Simulation summary

When MnFePt₃Ni₃ (space group P4̄m2) ((001) in-plane biaxial strain of +1.5%) is calculated with DFT (PBE), the lattice constant a is 3.804 Å, the lattice constant c is 7.431 Å, the density is 13.47 g/cm³, the mean distance to the nearest neighbour is 2.610 Å, the shortest distance from Mn to its first shell of neighbours is 2.690 Å and the longest distance from Mn to its first shell of neighbours is 2.740 Å.
We ran DFT (PBEsol) on Ta2Al3C4 (space group P63/mmc) (+1% uniaxial strain along [1-100]) and found that its density of states within about 0.4 eV of the Fermi level is 0.140 states/eV per atom, its energy relative to the unstrained cell is 1.249 meV/atom and its uniaxial stress, positive in tension is 3.563 GPa.
When TaAl₂ (space group P6₂22) is calculated with RPBE, the volume is 17 Å³ per atom.
When anti-CdCl2-type Cs₂O ((0001) in-plane biaxial strain of -1.5%) is calculated with revPBE+D3(BJ), the lowest optical phonon at the zone centre (negative if imaginary) is 51.57 cm⁻¹.
We ran DFT (PBE) on HfSiS (space group P4/nmm) (remark: doubtful: it includes the strain energy of another functional's geometry) and found that its formation energy is -1.1 eV per atom.
When KBiF6 (space group P42/mcm) is calculated with DFT (PBE) (remark: doubtful), the hole mass (harmonic mean over directions) is 6.855 m_e.
We ran DFT (PBE) on CuNi4AlSe8 (space group F-43m) and found that its density of states within about 0.4 eV of the Fermi level is 0.633 states/eV per atom.
When Hf3N4 (space group Fd-3m) is calculated with DFT (PBE), the lowest optical phonon at the zone centre (negative if imaginary) is 66.26 cm⁻¹ and the birefringence (extraordinary less ordinary index) is 0.000.
We ran r2SCAN meta-GGA on SnGeO4 (space group P321) (at 1 GPa) and found that its volume is 20 Å³ per atom.
We ran GFN1-xTB (tight binding) on SnSiGe₂ (space group I4̄2d) and found that its lowest optical phonon at the zone centre (negative if imaginary) is 40.56 cm⁻¹.
We ran DFT (PBE) on Pb₂SnTiO₆ (space group Fm3̄m) (remark: doubtful: it includes the strain energy of another functional's geometry) and found that its energy relative to the P4mm structure is 24.82 meV/atom.
When PtPd₃Ni₂Si₃ (space group Amm2) (+2% [001] uniaxial strain) is calculated with optB88-vdW, the density of states within about 0.2 eV of the Fermi level is 0.210 states/eV per atom.
When BeMg₃O₄ (space group P3m1) is calculated with DFT (PBE), the mean electron effective mass is 0.38 electron masses.
When Ti2NbTa2C5 (space group R3m) is calculated with LAK, the density of states within about 0.2 eV of the Fermi level is 0.282 states/eV per atom.
When InGaNAs (space group P3m1) is calculated with PET-OMat-S (machine-learned potential), the elastic constant C44 is 24.35 GPa.
We ran EAM (force field) on TiMg (space group P4/mmm) and found that its energy relative to the CuPt type structure is 57.57 meV/atom.
When Al₃B₅N₈ (space group P3m1) (at p = 2 GPa) is calculated with r2SCAN+D3(BJ), the lattice constant a is 2.616 Å, the lattice constant c is 26.00 Å, the density is 2.663 g/cm³, the mean distance to the nearest neighbour is 1.622 Å, the shortest distance from Al to its first shell of neighbours is 1.653 Å and the longest distance from Al to its first shell of neighbours is 2.026 Å.
We ran DFT (PBEsol) on LiInPI (space group R3m) (remark: doubtful) and found that its hole mass (harmonic mean over directions) is 0.363 m_e.
We ran DFT (PBEsol) on KBaFe4As4 (space group C2/m) and found that its density of states within about 0.2 eV of the Fermi level is 0.793 states/eV per atom, its spin polarisation near the Fermi level is -33.20 % and its largest spin moment on one atom is 1.141 μB.
We ran DFT (PBE) on Ba2SrZr3O9 (space group Amm2) and found that its mean electron effective mass is 0.53 electron masses.
We ran SevenNet-l3i5 (machine-learned potential) on FeCo₂ (space group R3m) ((101̄0) in-plane biaxial strain of -1.5%) and found that its volume is 12 Å³ per atom.
We ran DFT (PBE) on SiAl₂ (space group P3̄m1) (remark: without LO-TO splitting) and found that its highest zone-center phonon frequency is 287 cm⁻¹.
We ran HSE06@PBE on ferroelectric LiNbO3 (space group R3c) (+0.8% biaxial strain in the (10-10) plane) and found that its calculated smallest direct gap is 5.406 eV. Experimentally, unstrained LiNbO3 (R3c) has a smallest direct gap of 3.8 eV (single crystal, optical absorption).
We ran DFT (PBE) on LaPt2Si (space group R-3m) (-1% uniaxial strain along [11-20]) and found that its volume is 21 Å³ per atom.